First-principles data

[PBEsol on rescaled r2SCAN geometries] Ta5N6 in P63/mcm, H trapped at a vacancy of Ta, the lowest of the inequivalent Ta sites, H next to 1 N (remark: not checked against measurements; the real crystal is probably full of vacancies, unlike this ideal one; a site further from the vacancy may bind it more): binding energy E_b between the vacancy and the H interstitial (zero-point vibrations omitted, positive if binding is favourable) = 0.51 eV, zero-point-corrected vacancy binding energy E_bind of interstitial H (ZPE from r2SCAN, positive when binding is favorable) = 0.55 eV